[r2SCAN+rVV10] Si dangling bond (back-bonded to two Ge and one O) near the HfO2/SiO2/Si0.75Ge0.25(001) interface with Si0.75Ge0.25 strained to Si, 0.4 Å into the Si0.75Ge0.25 from interface 4, the lower (001) face of Si0.75Ge0.25 against SiO2, total charge 0, reaction: Si-H + H2S → Si-SH + H2 (remark: one path at one site in one model; the products have a lower arrangement; not checked against measurements): reverse barrier = 1.02 eV, reaction energy (final less initial state) = 0.49 eV
[HSE06-D3(BJ)//r2SCAN+rVV10 with a ωB97M-V cluster correction] Ge(111) with one H bonded to every outermost Ge atom, etch step (*Ge)3GeI + I2(g) → (*Ge)2GeI2 + *GeI (I2 breaking the Ge-Ge back bond), in-plane supercell area: 1.25 nm2 (remark: r2SCAN+rVV10 missed its lab check on barriers; a ligand bridges two atoms, which the equation doesn't show; a lower path may exist; other bonds change too): reverse barrier = 0.32 eV
[HSE06-D3(BJ)//r2SCAN+rVV10] F/α-cristobalite SiO2(101) at a coverage of 4.9 nm⁻², etch step (*O)SiF3 + HF(g) + NH3(g) → *OH + NH3(g) + SiF4(g) (HF breaking the last Si-O back bond, with NH3 as the proton's relay; once the site has reacted with 2 HF), lateral cell size: 1.63 nm² (remark: r2SCAN+rVV10 missed its lab check on barriers; a barrierless path may exist; a higher saddle may lie on the way; the saddle covers only a later part of the step; the saddle covers only part of the step): reverse barrier (from the adsorbed products) = 0.09 eV
[RPBE] a Si dangling bond (backed by two Si and one O) near the interface of Al2O3 on Si(001), 0.6 Å into the Si from interface 1, the upper (001) face of Si against Al2O3, total charge 0, reaction: Si• + H2S → Si-SH + H (remark: one path at one site in one model; the bonds that change differ from those named; the released atom ends up bonded, not free; only one step of a longer route, starting from an intermediate; not checked against measurements): reverse barrier = 0.10 eV
[r²SCAN] a Si dangling bond (backed by three O) near the interface of SiO2 on Si(001), 3.1 Å into the amorphous SiO2 from interface 1, total charge 0, reaction: Si• + HF → Si-F + H (remark: one path at one site in one model; the products have a lower arrangement; not checked against measurements): reverse barrier = 1.61 eV, reaction energy (final less initial state) = -0.76 eV
[ωB97M-V//r2SCAN+rVV10] InN (11-20) surface, otherwise clean, reaction NH3(g) + H* → NH2* + H2(g) (exchange with a surface group; the molecule's H atom bonds to the surface group's H atom, and the rest of the molecule stays on the surface) at a surface In atom, 1.40 nm² simulation cell (remark: not checked against measurements; a higher saddle may lie on the way; a lower path may exist; the barrier may be largely the molecule's release from another site; the saddle covers only a later part of the step; the saddle covers only part of the step): reverse barrier (from the adsorbed products) = 0.15 eV
[ωB97M-V//r2SCAN+rVV10] hydroxylated hexagonal La2O3(0001) (10.0 OH nm⁻²), reaction O-Hf(NMe2)3* + H2O → O-Hf(NMe2)2(OH)* + HNMe2 (co-reactant's ligand exchange; following O-H* + Hf(NMe2)4 → O-Hf(NMe2)3* + HNMe2; the grafted Hf is bonded to one O and two OH of the surface), 1.20 nm² simulation cell (remark: r2SCAN+rVV10 missed its lab check on barriers; a higher saddle may lie on the way; the saddle covers only a later part of the step; the saddle covers only part of the step): reverse barrier (from the adsorbed products) = 0.05 eV
[HSE06-D3(BJ)//r2SCAN+rVV10] otherwise clean GaAs(001)-β2(2×4) surface, reaction PH2* + H* → PH* + H2(g) (elimination from an adsorbed fragment; the group's H leaves with the other site's H) at a threefold atom at the trench's edge and the dimer atom that it bears (Ga-PH2 and As-H), 2.55 nm² simulation cell (remark: not checked against measurements; the path's product lies well above the lowest): reverse barrier (from the adsorbed products) = 0.81 eV